Calculated properties

| compound | symmetry | theory | bulk N(E_F) [states/(eV atom)] |
|---|---|---|---|
| ScAl | Pm-3m | RPBE on rescaled r²SCAN geometries | 0.407 |